According to r2SCAN + SOC, orthorhombic Bi2Se2S (Immm, #71) (remark: The undoped crystal's own electrons and holes change the coefficient by 10 μV/K or more up to 10¹⁹ per cm³ at 300 K, up to 10²⁰ at 600 K and up to 10²⁰ at 900 K, and the second set's often at heavier doping and lower temperature too. Those values, of which some even have their sign reversed, hang on the gap, and on giving electrons and holes the same relaxation time. r2SCAN usually makes a gap too narrow. HSE06 gives these bands a gap of 0.10 eV) has an intrinsic S at room temperature (DOS scattering model) of -78 uV/K, an intrinsic S at T = 600 K (DOS scattering model) of -69 uV/K and an intrinsic S at T = 900 K (DOS scattering model) of -63 uV/K.